Simulation summary

We ran MACE-MPA-0 (machine-learned potential) on Fe2In3 [P-3m1] and found that its energy of formation is 0.2 eV per atom.